At the r²SCAN level, weberite Ca2Sb2O7 shows an electronic part of the relative permittivity at the r²SCAN level of 3.65. At the r²SCAN level, Ga2Si4O11 (P-1) shows an electronic part of the relative permittivity at the r²SCAN level of 2.47. At the r²SCAN level, elpasolite-type Rb2NaAlF6 shows an electronic part of the relative permittivity at the r²SCAN level of 2.04. At the r²SCAN level, MgIn2S4 (magnesium indium sulfide) (Fd-3m) shows an electronic part of the relative permittivity at the r²SCAN level of 5.60. At the r²SCAN level, chalcopyrite CuInTe2 shows an electronic part of the relative permittivity at the r²SCAN level of 11.99. As measured, it has an electronic permittivity of 9.2 (chalcopyrite). At the r²SCAN level, HgZn2S3 (Cc) shows an electronic part of the relative permittivity at the r²SCAN level of 6.39. At the r²SCAN level, Ga2Si2O7 (C2/c) shows an electronic part of the relative permittivity at the r²SCAN level of 3.00. According to r²SCAN, ordered CdSe0.5S0.5 (P3m1) has an electronic part of the relative permittivity at the r²SCAN level of 5.91. At the r²SCAN level, Sc4In2O9 (scandium indium oxide) (P-3c1) shows an electronic part of the relative permittivity at the r²SCAN level of 4.33. According to r²SCAN, ScInTe3 (R3m) has an electronic part of the relative permittivity at the r²SCAN level of 9.72. According to r²SCAN, CaGa2Te4 (calcium gallium telluride) (I422) has an electronic part of the relative permittivity at the r²SCAN level of 8.95. According to r²SCAN, CaB2C2 (I4/mcm) has an electronic part of the relative permittivity at the r²SCAN level of 12.28. According to r²SCAN, Bi4GeTe7 (P-3m1) has an electronic part of the relative permittivity at the r²SCAN level of 27.22. At the r²SCAN level, o-Zr3N4 shows an electronic part of the relative permittivity at the r²SCAN level of 9.66. According to r²SCAN, KHg2Cl5 (potassium mercury chloride) (P21/m) has an electronic part of the relative permittivity at the r²SCAN level of 3.40. According to r²SCAN, CaGeO3 perovskite (Pnma) has an electronic part of the relative permittivity at the r²SCAN level of 4.05. At the r²SCAN level, rhombohedral BiAlO3 (R3c) shows an electronic part of the relative permittivity at the r²SCAN level of 5.43. According to r²SCAN, zinc-blende AlAs has an electronic part of the relative permittivity at the r²SCAN level of 8.18. When it is measured, the electronic permittivity is 8.16 (300 K). According to r²SCAN, YBO2Se (Cmc21) has an electronic part of the relative permittivity at the r²SCAN level of 3.96. According to r²SCAN, CaGe2O5 (P-1) has an electronic part of the relative permittivity at the r²SCAN level of 3.54. At the r²SCAN level, K2PdS2 (Immm) shows an electronic part of the relative permittivity at the r²SCAN level of 5.22. According to r²SCAN, Tm3Sb5O12 (I-43m) has an electronic part of the relative permittivity at the r²SCAN level of 4.68. At the r²SCAN level, TlTiSbO6 (P312) shows an electronic part of the relative permittivity at the r²SCAN level of 5.40. At the r²SCAN level, Sr2Ca2As2O (I4/mmm) shows an electronic part of the relative permittivity at the r²SCAN level of 6.76. At the r²SCAN level, MgCdSi2P4 (I-4) shows an electronic part of the relative permittivity at the r²SCAN level of 8.64. At the r²SCAN level, wurtzite-stannite Cu2CdGeS4 (Pmn21) shows an electronic part of the relative permittivity at the r²SCAN level of 7.82. At the r²SCAN level, NaCl-type SrS shows an electronic part of the relative permittivity at the r²SCAN level of 4.30. Measurements on SrS (Fm-3m) find an electronic permittivity of 4.36 (rock-salt). At the r²SCAN level, SiNCl (Pca21) shows an electronic part of the relative permittivity at the r²SCAN level of 2.93. According to r²SCAN, Sr2CaAlO4F (Fmmm) has an electronic part of the relative permittivity at the r²SCAN level of 3.21. At the r²SCAN level, Ga2SnTe (I-42d) shows an electronic part of the relative permittivity at the r²SCAN level of 16.35. According to r²SCAN, TaVO5 (tantalum vanadium oxide) (P212121) has an electronic part of the relative permittivity at the r²SCAN level of 4.44. According to r²SCAN, RbInW2O8 (P-3m1) has an electronic part of the relative permittivity at the r²SCAN level of 2.75.